Computed values

optB88-vdW//rev-vdW-DF2 predicts that the reaction cyclo[CCCHCHCH]* → CCHCHCHC* on Ir(100) (remark: the same calculation in rev-vdW-DF2 missed its lab check) has an activation barrier from the adsorbed reactant of 0.83 eV. rev-vdW-DF2 predicts that the reaction Rh(C2H4)2(acac)* → Rh(C2H4)(acac)* + C2H4* on Rh(111) precovered with 11.4 Al per nm² (1.57 nm² cell, acac: acetylacetonate) (remark: this method missed its lab check on clean surfaces' barriers; the surface itself rearranges; it may split as it lands; the layer has a lower arrangement that the search missed; the barrier may be far too high, as the path may not begin at the reactant's lowest pose; the search may have missed a lower arrangement of the layer) has an activation barrier from the adsorbed reactant of 1.23 eV.